MACE-MPA-0 (machine-learned potential) run on ordered W₀.₇₅Mo₀.₂₅Si₂ [P4/mmm], neutral Mo_W (site 2 of 2), 48 atoms per supercell, pure elements as reference finished: defect formation energy = -0.4 eV
DFT (r2SCAN) run on SnNbTi₂(110) surface [Ama2], t_film = 10.7 Å finished: density of states within about 0.2 eV of the Fermi level = 1.225 states/eV per atom
r2SCAN+SOC run on Rh₆In₃B₂Sn₂ [P-62m], neutral In_Sn, 26-site supercell finished: density of states within about 0.4 eV of the Fermi level = 0.360 states/eV per atom
vdW-DF3-opt1 run on TlCdN₃O₆ [R3], Se_O (site 1 of 2), doped with 8.33% selenium finished: calculated widest gap near the Fermi level = 1.079 eV, calculated gap between filled and empty levels = 1.079 eV